Computed values

the aqueous cleavage of the Si-O bond of Si(CH3)3-OSi(OH)3 (a cluster model of a silylated oxide or low-k film) by HCl (3 further explicit waters, etchant at 1 mol/L, its parts already together, direct path with no adduct) was studied in ωB97M-V/SMD//B3LYP-D4 (remark: this method missed its lab check), where its Gibbs energy of the reactant complex relative to the separated reactants (25 °C) equals 13.2 kJ/mol, its Gibbs energy of the transition state relative to the separated reactants (Si-Cl forms, Si-O breaks and H transfer, 25 °C) equals 95.7 kJ/mol and its Gibbs energy of the product complex relative to the separated reactants (25 °C) equals 44.5 kJ/mol.
the Ta(110)/wz-GaN(0001)/Ta(110) heterostructure under short-circuit conditions (8 cation planes thick, bcc Ta strained to fit the film, single domain) was studied in r²SCAN+rVV10 (remark: not checked against measurements; an interface reacted; carriers spilled into the film in r2SCAN+rVV10, so barriers and fields reflect a pinned band edge, not the interface), where its out-of-plane polarization in the film's middle as a share of the bulk's equals 102 %.
the tetragonal (P42/nmc) phase of ZrO2 doped with Gd on 12.5% of cation sites, with 3.12% of the O sites vacant for charge compensation (epitaxially strained to the (001) plane of the polar phase at 0% biaxial strain, in its own lowest-energy orientation, single Zr28Gd4O62 SQS) was studied in r2SCAN (remark: the same calculation in r2SCAN+rVV10 missed its lab check; the tetragonal cell is distorted, and is tetragonal only on average), where its mean static permittivity (at fixed strain) equals 33.9, its static permittivity normal to the film (at fixed strain, with its fourfold axis in the film's plane) equals 36.9, its lowest principal static permittivity (at fixed strain) equals 23.9, its middle principal static permittivity (at fixed strain) equals 36.8 and its highest principal static permittivity (at fixed strain) equals 40.9.
a regular Si-N bond near the interface of Si2N2O on Si(001) (2.2 Å into the amorphous Si2N2O from interface 1, total charge 0, reaction: Si-N + HF → Si-F + H-N) was studied in r²SCAN + harmonic transition-state theory (remark: one path at one site in one model; the bonds that change differ from those named; may include a change elsewhere in the stack; more than one step, with one saddle converged; only H's modes are counted, with one too many at the saddle; no tunnelling; not checked against measurements), where its kinetic isotope effect on the forward rate, hydrogen over deuterium (at 125 °C) equals 1.1, its kinetic isotope effect on the forward rate, hydrogen over deuterium (at 400 °C) equals 1.1, its kinetic isotope effect on the reverse rate, hydrogen over deuterium (at 125 °C) equals 1.1 and its kinetic isotope effect on the reverse rate, hydrogen over deuterium (at 400 °C) equals 1.1.
Within transition-state theory on optB88-vdW//r²SCAN+rVV10, the reaction [C11H19O2]* + Mo(CO)6 → [C11H19O2]Mo(CO)5* + CO at a full inhibitor layer of 2,2,6,6-tetramethyl-3,5-heptanedione (enol) (bound by Hthd + OH* → C11H19O2* + H2O; 1.4 per nm²) on a-SiO2 slab with 4.1 surface OH per nm² (supercell area 1.45 nm², p_gas = 10 Pa) (remark: not checked against measurements; an unconfirmed saddle; one patch of a glass that a learned potential made; the reference layer relaxed to a lower form; the slab has a lower form; with estimated vibrations) is found to have a log10 of the rate constant of the reaction from the adsorbed state in s⁻¹ (250 °C) of -7.5.
the gas-phase reaction Sn(iPr)(NMe2)3 → SnH(NMe2)3 + propene was studied in transition-state theory on ωB97M-V//PBE0-D3(BJ) (remark: not checked against measurements), where its log10 of the high-pressure rate constant in s⁻¹ (200 °C) equals -20.5, its log10 of the high-pressure rate constant in s⁻¹ (300 °C) equals -14.5 and its log10 of the high-pressure rate constant in s⁻¹ (400 °C) equals -10.3.
Within optB88-vdW//rev-vdW-DF2, the reaction Rh(Cp)* + H* → Rh* + CpH* on Al/Rh-terminated RhAl(110) (remark: this method puts whole depositions too far uphill) is found to have a reaction energy (each species adsorbed separately) of 0.81 eV.
Ga2 O3 [C2/m] (β-Ga2O3-type structure, b < c < a, β = 104°, equibiaxial tensile strain in the (010) plane, relaxed along the plane normal) was studied in r2SCAN (remark: not checked against measurements; approximate; only a few wavevectors were tested), where its true stress at the first instability (an elastic one) equals 20.2 GPa and its engineering biaxial strain at the first instability equals 6.8 %.
Within r2SCAN, a surplus Al atom in BPSG with three B and two P atoms per 14 Si atoms (q = 0, mean over supercells) (remark: not checked against measurements; the glass is a bond-switching model; charge or spin leaves the guest in some cells; a saddle is unconfirmed; a lower path may be missing) is found to have a barrier to migrate 10 Å from its lowest site of 5.17 eV.
Within PBE0-D3(BJ), gaseous Ta(NEt)Me3 is found to have a dipole moment of 0.41 D, a HOMO energy of -6.90 eV, a calculated HOMO-LUMO gap of 6.15 eV, a zero-point energy of 456.4 kJ/mol, a standard entropy at 298 K of 490 J/(mol K) and a harmonic wavenumber of the strongest infrared band of 1380 cm-1.
Ge–H bond cleavage in the germanium cluster model Ge(GeH3)2(OH)-H by OH⁻ in aqueous solution (3 extra explicit H2O, [etchant] = 1 M, associative pathway) was studied in ωB97M-V/SMD//B3LYP-D4 (remark: this method missed its lab check), where its Gibbs energy of the reactant complex relative to the separated reactants (25 °C) equals 15.3 kJ/mol, its Gibbs energy of the first transition state relative to the separated reactants (Ge-O forms and H transfer, 25 °C) equals 37.5 kJ/mol, its Gibbs energy of the first intermediate relative to the separated reactants (adduct, 25 °C) equals 28.1 kJ/mol, its Gibbs energy of the second intermediate relative to the separated reactants (with the bond broken and a new group on the center, 25 °C) equals 90.1 kJ/mol, its Gibbs energy of the third transition state relative to the separated reactants (H transfer, 25 °C) equals 91.5 kJ/mol and its Gibbs energy of the product complex relative to the separated reactants (25 °C) equals -9.4 kJ/mol.
A Zn atom (bonded to 3 O; 3.89 Å from the defect) at an O vacancy holding one H (charge +1; as H on metal; the missing O was bonded to 4 Zn; nearest metals Zn at 1.7 Å, Zn at 2.1 Å, Zn at 2.8 Å, Zn at 3.2 Å and Zn at 3.6 Å) in amorphous Ga-Zn oxide (Ga:Zn = 1:5) was studied in HSE06 on r²SCAN geometries (remark: such values missed their lab check; a learned potential made the glass; includes a lasting rearrangement of the glass), where its quadrupole coupling C_Q of ⁶⁷Zn equals 51.9 MHz.
Within r²SCAN+rVV10, interstitial H at the coincidence interface of Al3Sc(111) with two sheets of graphene (most stable site, one solute atom per 0.87 nm², matched at 3:16 surface cells, rotated by 30°, graphene strained by 1.8% and 1.8%) (remark: an idealized interface, with no sites tried inside the graphene) is found to have a shortest H-Al distance from the solute of 1.87 Å, a shortest H-Sc distance from the solute of 2.01 Å, a Bader charge of the H solute of -0.92 e, a Hirshfeld magnetic moment of the H solute of 0.00 μB and a Voronoi volume of the H solute of 14.4 Å³.
Within transition-state theory on ωB97M-V//r²SCAN+rVV10, the reaction O-H* + MoO2Cl2 → O-MoO2Cl* + HCl at a full inhibitor layer of benzenethiol (bound by PhSH + OH* → C6H5S* + H2O; 2.7 per nm²), less one molecule per cell, on a-Al2O3 slab with 7.2 surface OH per nm² (supercell area 1.11 nm², p_gas = 10 Pa) (remark: not checked against measurements; one patch of a glass that a learned potential made; the slab has a lower form; with estimated vibrations) is found to have a log10 of the net rate per site in s⁻¹, ignoring competing reactions (250 °C) of -2.0, a log10 of the net rate per site in s⁻¹, ignoring competing reactions (400 °C) of -1.6 and a log10 of the net rate per site in s⁻¹, ignoring competing reactions (550 °C) of -1.3.
[VO2Cl(H2O)3] (solvent: water) (S = 0 state in a distorted octahedral environment) was studied in B3LYP-D4/C-PCM with no outer waters, where its O-H bond length of the most positive H equals 0.972 Å, its zero-point energy equals 215.9 kJ/mol and its coordination number of V equals 6.
Within optB88-vdW//rev-vdW-DF2, SiHOC(CF3)(CHC(CF3)(O)) adsorbed on Rh(211) (remark: the same calculation in rev-vdW-DF2 missed its lab check; some starts fell apart, so it may be short-lived) is found to have a formation energy (against H2O(g), CH4(g), SiH4(g), HF(g) and H2(g)) of 5.54 eV.
Within r2SCAN, In on Zr's site in monoclinic ZrO2 [P21/c] (charge -1) (remark: such values missed their lab check, which had only other elements) is found to have an initial-state Zr 3d binding-energy shift from the perfect crystal (one atom 3.9 Å from the defect's centre) of -0.29 eV.
Within r²SCAN ΔSCF on r²SCAN+rVV10 geometries, a surface Hf atom (bonded to 6 O, and to Cl of the adsorbate; 1.6 Å below the adsorbate-free surface's top heavy atom; one of 2 alike) beside intact adsorbed TaCl5 on HfO2(-111) (monoclinic, hydroxylated, 2.3 terminal OH nm⁻² + 2.3 bridging OH nm⁻²) (at a coverage of 0.76/nm²) (remark: its lab check passed, but had no case like this; its calibration, in a metal, may not carry over; a bond of the surface opens; less sure for a transition metal in a compound) is found to have a core-level Hf 4f7/2 binding energy (from the vacuum level of the adsorbate-free surface, calibrated to one measured line) of 21.53 eV.
Within HSE06 on r²SCAN geometries, an O atom (of a hydroxyl; neighbours Ga at 1.95 Å (which has 5 O), In at 2.14 Å (6 O); H at 0.982 Å; 0.98 Å from the defect) at interstitial H (charge +1; as a hydroxyl; nearest metals Ga at 2.3 Å, Ga at 2.7 Å, In at 2.8 Å, Zn at 2.9 Å and In at 3.0 Å) in melt-quenched amorphous InGaZnO4 (quench rate 3 K/ps) (remark: such values missed their lab check; a learned potential made the glass; includes a lasting rearrangement of the glass; the sign means little, as η is near 1) is found to have a quadrupole coupling C_Q of ¹⁷O of 5.78 MHz and a field-gradient asymmetry η of 0.94.
Within rev-vdW-DF2//r²SCAN+rVV10, H2O2 adsorbed on hydroxylated bixbyite Y2O3(111), with 3.1 bridging OH per nm² (coverage 0.52 per nm², reacted: split into O2H (on Y) and H (on O), 1 O-H bond opened) (remark: not checked against measurements; other products may be lower) is found to have a reactive adsorption energy from the gas (negative if exothermic) of -2.02 eV.
Within ωB97M-V//ωB97X-D3(BJ), the gas-phase dissociative electron attachment e⁻ + WF5(NHtBu) → WF5 + NHtBu⁻ (remark: not checked against measurements) is found to have a thermochemical threshold energy at 0 K of 2.41 eV.
The reaction Hf(OtBu)4 → Hf(OtBu)3* + OtBu* (Hf(OtBu)4 = tetrakis(tert-butoxo)hafnium) on bare Cu(111) (1.48 nm² cell, gas at 10 Pa) was studied in transition-state theory on r²SCAN+rVV10 (remark: this method missed its lab check on sticking probabilities; crowded by its periodic images; the product can fall back, so it assumes a further step that takes 1 s), where its log10 of the net rate per site in s⁻¹, ignoring competing reactions (150 °C) equals 4.1, its log10 of the net rate per site in s⁻¹, ignoring competing reactions (250 °C) equals 3.0, its log10 of the net rate per site in s⁻¹, ignoring competing reactions (350 °C) equals 0.1 and its log10 of the net rate per site in s⁻¹, ignoring competing reactions (450 °C) equals -2.1.
Within r²SCAN+rVV10, Ir_3 on clean ZrN(100) (unreacted with the surface) (remark: this method missed its lab check; the program warned about an electronic state) is found to have an energy of the heaped or upright form less the flat-lying form of -0.22 eV.
Ga1 N1 [P63mc] (wurtzite phase, under uniaxial tensile stress in the [0001] direction) was studied in RPBE, where its true tensile stress (at 13.8% tensile strain) equals 25.7 GPa and its true tensile stress (at 15% tensile strain) equals 23.8 GPa.